Computed values

Within PBEsol ΔSCF on r2SCAN+rVV10 geometries, a Cl atom (in Cl3Mo; bonded to Mo, and to Ir of the surface; one of 2 alike) of the adsorbed product of the step MoCl4* → MoCl3* + Cl* (earlier: MoCl5 dissociates at its bond to Cl) on bare Ir(111) (coverage 0.98 per nm²) (remark: not checked against measurements; the product may have lower forms) is found to have a core-level Cl 2p3/2 binding-energy shift (relative to Cl bonded to H in gaseous HCl, after adding the adsorbate-free surface's work function) of -3.23 eV. Within harmonic transition-state theory on RPBE//rev-vdW-DF2, the elementary step O3* ⟶ O2* + O* on a Ru(10-15) surface precovered with 4-isopropyltoluene at 0.6 nm⁻² (1.69 nm² cell, cymene: p-cymene) (remark: an adsorbed state may be short-lived; it may split as it lands; the search may have missed a lower arrangement of the layer; no saddle, as the path falls straight to the products; may be too fast, as any rise to the separated fragments isn't counted; a reactant or product has no intact minimum) is found to have a log10 of the backward rate constant in s⁻¹ (300 °C, per site at unit coverages) of -20.9. Within r2SCAN meta-GGA, one impact of a neutral 50 eV Ar atom on bare MgO(100) (incident along the normal, on a line that passes 0.62 Å from O at the top and 1.48 Å from Mg at the top, slab at 0 K, at the moment of the greatest force on the projectile) (remark: not checked against measurements; one trajectory, not a mean) is found to have a potential energy (relative to the slab at rest and the projectile far away) of 16.57 eV. Within HSE06 on r2SCAN geometries, an O atom (bonded to 1 In, 1 Ga and 1 Zn; 3.28 Å from the defect) at an O vacancy (charge +2; the missing O was bonded to 1 In and 2 Ga; nearest metals Ga at 2.6 Å, In at 2.6 Å, Ga at 2.8 Å, Ga at 3.0 Å and Ga at 3.2 Å) in a-InGaZnO (In:Ga:Zn = 1:4:1) (remark: such values missed their lab check; a learned potential made the glass) is found to have a quadrupole coupling C_Q of ¹⁷O of 5.91 MHz. the dissociation of Mo(NH3)I3* into MoI3* and NH3* on Mo/N-terminated β-Mo2N(001) was studied in r2SCAN+rVV10//rev-vdW-DF2 (remark: this method puts whole depositions too far uphill; may include the slab's own magnetism; close to its periodic image, so may depend on the cell's size; the program warned about an electronic state), where its reaction energy (each species adsorbed separately) equals -0.03 eV. The etch step (*O)SiF3 + HF(g) + NH3(g) → *OH + NH3(g) + SiF4(g) (HF breaking the last Si-O back bond, with NH3 as the proton's relay; once the site has reacted with 1 HF) on (0001)-oriented α-quartz (SiO2) with surface fluorine at an areal density of 9.7 atoms/nm² (lateral cell size: 1.44 nm²) was studied in r2SCAN+rVV10 (remark: one edge is a state of the slab's back), where its highest occupied level of the slab (before the step, relative to vacuum) equals -9.24 eV, its lowest unoccupied level of the slab (before the step, relative to vacuum) equals -2.68 eV, its highest occupied level of the slab (after the step, with any gaseous product gone, relative to vacuum) equals -9.00 eV and its lowest unoccupied level of the slab (after the step, with any gaseous product gone, relative to vacuum) equals -2.52 eV. The reaction GeCl3* → GeCl2* + Cl* (decomposition of an adsorbed fragment; the group's Cl moves to a surface Ge atom that is two bonds from its site, and its Ge atom bonds to a surface Ge atom that is two bonds from its site) at the two atoms of one dimer (Ge-GeCl3 and Ge-Cl) on otherwise bare Si(001)-2×1 with a single-atomic-layer Ge termination (2.36 nm² simulation cell) was studied in r2SCAN+rVV10 (remark: not checked against measurements; a state with two lone dangling bonds may have a lower, spin-polarized form), where its reaction energy equals -0.21 eV. Hf on Ta's site in amorphous Ta50C25N25 (mean over sites) was studied in r2SCAN meta-GGA (remark: a learned potential made the glass), where its Bader charge of Hf equals 1.77 e, its Bader volume of Hf equals 12.2 Å³, its magnetic moment of Hf equals 0 μB and its distance from Hf to its nearest atom equals 2.14 Å. Within r2SCAN+rVV10, the etch step *InBr + Br2(g) → *InBr-Br + Br (on 1 P), where Br is shared with In (Br2 splitting its Br-Br bond; once the site has reacted with 1 Br2) on clean InP(110) (in-plane supercell area: 1.47 nm2) is found to have a zero-point correction to the adsorption energy before reaction of 0.02 eV and a zero-point correction to the reaction energy (from the separated reactants to the product) of 0.01 eV. the reaction H2* → 2 H* on Si-terminated C54-TiSi2(111) precovered with 10.3 Cl per nm² (periodic surface cell of 1.36 square nanometres) was studied in harmonic transition-state theory on optB88-vdW//rev-vdW-DF2 (remark: the same calculation in rev-vdW-DF2 missed its lab check on clean surfaces' barriers; the surface itself rearranges; the layer rearranges into a lower form than its reference; an adsorbed state may be short-lived; the layer has a lower arrangement that the search missed; the barrier may be far too high, as the path may not begin at the reactant's lowest pose; counts from the reactant's rearranged layer; the top may be too high, as its layer is in a higher form than the reactant's; may include a further rebuilding of the surface), where its log10 of the forward rate constant in s⁻¹ (200 °C) equals 4.9, its log10 of the forward rate constant in s⁻¹ (300 °C) equals 5.7 and its log10 of the forward rate constant in s⁻¹ (400 °C) equals 6.3. the gas-phase dissociative ionization e⁻ + SnMe3(NCO) → SnMe3 + NCO⁺ + 2 e⁻ was studied in CCSD(T)//ωB97X-D3(BJ) (remark: not checked against measurements), where its thermochemical threshold energy at 0 K equals 15.95 eV. A complex of an In-site vacancy and F incorporated on the O sublattice in cubic indium oxide (In site surrounded by 6 O atoms averaging 2.19 Å away, m_tot(q = -1) = 1 μB, m_tot(q = -2) = 0 μB) was studied in HSE06 hybrid DFT (remark: one charge is never the lowest (negative U); the host also self-traps holes; such barriers missed their lab check, and real ones can be far lower), where its Marcus capture barrier (hole capture at charge -2) equals 0.07 eV. Within r2SCAN meta-GGA, interstitial Ar in WC (P-6m2) (another low site, Ar takes a site of C and pushes that atom out, Ar next to 6 W and 3 C, host C displaced off the lattice sites, 0.43 Å from the nearest ideal C site) is found to have a Bader charge of Ar of -0.40 e and a Bader volume of Ar of 10.9 Å³. Within r2SCAN+rVV10 on rescaled rev-vdW-DF2 geometries, subsurface interstitial F under the Co/Si-terminated CoSi2(110) surface (1.2 F atoms/nm², most stable site up to 2.15 Å deep) (remark: the same calculation in rev-vdW-DF2 missed its lab check on pure metals) is found to have an absorption energy (F taken from gaseous HF minus ½ H2, negative if exothermic) of 3.02 eV and an energy relative to F on the surface of 4.32 eV. Within HSE06 hybrid DFT, V_O with NH added near the interface between amorphous Al2O3 and β-Ga2O3(-201) (1.1 Å into the a-Al2O3 from interface 1) (remark: one site in one model; a metastable level; the passivant doesn't stay bonded at the defect; includes a wider rearrangement of the stack; its depth differs with its charge; this method missed its lab check) is found to have a transition level above valence band of β-Ga2O3 (+5/+4) of 1.02 eV and a transition level above valence band of β-Ga2O3 (+3/+2) of 1.94 eV. Within optB88-vdW on rev-vdW-DF2 geometries, an ordered monolayer of C6H6O (R-OH → RO* + H*, R = phenyl, H* on a surface anion) on bare α-Al2O3(1-102) (2.74 molecules per nm², 2 per cell) (remark: this kind of calculation missed its lab check; such changes were mostly too negative) is found to have a change in work function on coating (the step in the vacuum level, with no band bending) of -0.39 eV. Within HSE06 hybrid DFT, a complex of H at an interstitial site and Mg incorporated on the B sublattice in hexagonal boron nitride (at the measured lattice, charge -1, spin 1/2, about Cs symmetry, nucleus: Mg with 4 N at 1.95 to 2.25 Å and 1 H at 2.07 Å, part of the defect, 2.36 Å from the atom with the most spin) (remark: this charge is never the stable one; the isotropic part lacks core polarization) is found to have a principal ²⁵Mg hyperfine value (smallest in size) of -52.3 MHz, a principal ²⁵Mg hyperfine value (middle in size) of -52.3 MHz and a principal ²⁵Mg hyperfine value (largest in size) of -64.9 MHz. Within r2SCAN+rVV10 on rev-vdW-DF2 geometries, an ordered monolayer of the aminosilane C10H17NSi (O-H* + R-SiMe2(NMe2) → O-SiMe2R* + HNMe2, R = phenyl) on hydroxylated wurtzite ZnO(0001), with 5.6 bridging OH per nm² (surface density 2.77 molecules per nm², 2 in each cell) (remark: not checked against measurements; the polar slab has an unscreened field; includes a rearrangement of the surface) is found to have a reaction energy per molecule (from the uncoated surface and the gas, negative if favourable) of -1.16 eV. Within r2SCAN+rVV10, a monolayer of SiTe isostructural with SnS (diagonally polarized form, fully relaxed) (remark: not checked against measurements; the gap closes away from the polar form, so it's sensitive to the k-mesh; the gap closes, so it's sensitive to the k-mesh) is found to have an energy relative to the polar form of 35.89 meV per 4-atom cell. The band of the skeletal bend at Hf bonded to six O (mixed with the skeletal bend at Mo bonded to Cl and five O; Mo-O stretch of O bonded to two Hf and Mo; one mode per cell) at the reacting site after the step O-H* + MoO2Cl2 → O-MoO2Cl* + HCl on hydroxylated m-HfO2(001) surface at a bridging OH coverage of 7.6 nm⁻² (slab model with a cell area of 1.1 nm²) was studied in DFT (PBEsol) (remark: not checked against measurements; the product may have lower forms; less sure, as it couples to atoms that were held; rough, from few k-points), where its infrared intensity (per cell, summed over both in-plane directions) equals 540 km/mol. Within r2SCAN meta-GGA, a Ga atom (bonded to 4 O; 2.49 Å from the defect) at interstitial H (charge -1; as H on metal; nearest metals Ga at 1.6 Å, Ga at 2.5 Å, Ga at 3.0 Å, Ga at 3.2 Å and Ga at 3.3 Å) in amorphous Ga2O3 (remark: such values missed their lab check; a learned potential made the glass; usually not the lowest form at this charge; includes a lasting rearrangement of the glass) is found to have a quadrupole coupling C_Q of ⁷¹Ga of -19.3 MHz and a field-gradient asymmetry η of 0.20. Within LAK on r2SCAN geometries, an O atom (bonded to 2 In and 2 Zn at 1.97 to 2.19 Å) in a-InGaZnO (In:Ga:Zn = 2:1:3) (no defects, quench #7) (remark: such values missed their lab check; a learned potential made the glass) is found to have a quadrupole coupling C_Q of ¹⁷O of -2.49 MHz. Within r2SCAN meta-GGA, Si incorporated on the Al sublattice in ScAl (No. 221) is found to have a Bader charge of Si of -1.97 e, a magnetic moment of Si of 0 μB, a relaxation volume of -3.5 Å³, a shortest Si-Sc distance of 2.86 Å and a shortest Si-Al distance of 3.44 Å. Within r2SCAN+rVV10, polar orthorhombic (Pca21) Hf0.5Zr0.5O2 with Cr on 18.8% of the cation sites and compensating vacancies on 4.69% of the O sites (zero pressure, single Hf13Zr13Cr6O61 SQS realization, uniform (no nucleation or domain walls) switching via Pbcm with through-plane O displacement past the cations) (remark: an electronic state is unsure) is found to have a volume per cation site (at the transition state) of 31.95 Å³ and a calculated band gap (at the transition state) of 1.46 eV. A complex of N at an interstitial site and a substitutional Bi dopant in diamond cubic silicon (total magnetic moment 0 μB for q = +2 and 1 μB for q = +1) was studied in DD-r2SCAN + one-dimensional multiphonon theory with HSE06 coupling (remark: such values missed their lab check badly, and real capture can be far faster), where its direct multiphonon capture cross-section at 300 K (hole capture at charge +1) equals 7.3e-17 cm². Within r2SCAN meta-GGA, C on S's site next to C on S's site in 2H-MoS2 (P63/mmc) (2H polytype, at the measured lattice, charge -1, D3h symmetry, local vibrational mode: the 3rd highest of 5, shared by the defect's C and C, 2-fold degenerate) is found to have a harmonic wavenumber of 643 cm-1, a harmonic wavenumber (from the fewer displacements used to compare functionals) of 645 cm-1 and a harmonic wavenumber (¹³C in place of ¹²C at both of the defect's C) of 618 cm-1. atomic H adsorbate on Si-terminated IrSi(011), indexed with b < a < c, with a preadsorbed F density of 5.7 per nm² (periodic surface cell of 1.57 square nanometres) was studied in RPBE//rev-vdW-DF2 (remark: the same calculation in rev-vdW-DF2 missed its lab check on clean surfaces; the surface itself rearranges; an adsorbed state may be short-lived; the layer has a lower arrangement that the search missed), where its formation energy (against H2(g)) equals -0.52 eV and its change in adsorption energy from the clean surface (positive if weaker) equals -0.29 eV. zirconium carbide (No. 225) (stretched along [110], otherwise unconstrained) was studied in r2SCAN meta-GGA, where its distance between the Zr-C neighbours that the load stretches most (at 12.5% tensile strain) equals 2.487 Å. Within HSE06 on r2SCAN geometries, CdS:Cl (wurtzite, P63mc) with Cl_S on 6.25% of the S sublattice, 1.2×10²¹ cm⁻³ (ordered doping with neutral centers, lattice parameters constrained to undoped r2SCAN+rVV10 values, excluding spin-orbit coupling) (remark: this method missed its lab check) is found to have a Fermi level above the valence band edge of 3.379 eV, a rise of the absorption edge of 1.422 eV, an optical effective mass of the electrons of 0.476 m_e and a unscreened plasma energy of 1.90 eV. An O atom (bonded to 4 In; 3.11 Å from the defect) at interstitial H (charge -1; as H on metal; nearest metals Zn at 1.8 Å, In at 1.9 Å, Ga at 2.6 Å, Ga at 3.0 Å and In at 3.0 Å) in amorphous In-Ga-Zn oxide (In:Ga:Zn = 3:2:1) was studied in LAK on r2SCAN geometries (remark: such values missed their lab check; a learned potential made the glass; usually not the lowest form at this charge), where its quadrupole coupling C_Q of ¹⁷O equals 2.34 MHz. the 8-formula-unit perovskite BaTiO3 cell containing 2 N in place of O and 1 vacant O site (most favorable arrangement found, cell and ions relaxed, space group P1, referred to pseudo-cubic axes a ≤ b ≤ c) was studied in DFT-LDA (remark: the same calculation in PBEsol on the r2SCAN+rVV10 structure missed its lab check), where its optical permittivity along a equals 6.49, its optical permittivity along b equals 6.62 and its optical permittivity along c equals 6.26. Within r2SCAN+rVV10//rev-vdW-DF2, the reaction SiH3N(CH3)2* → N(CH3)2* + SiH3* on Co/Si-terminated CoSi(100) precovered with 3.4 N(CH3)2 per nm² (periodic surface cell of 1.17 square nanometres) (remark: the same calculation in rev-vdW-DF2 missed its lab check on clean surfaces' barriers; the barrier may be too high, as the path starts above the reactants' lowest state; the slab's lower magnetic state isn't used) is found to have an energy of the transition state relative to the gas-phase reactant of -0.01 eV and an energy of the transition state less that on the clean surface, both relative to the gas of 1.22 eV.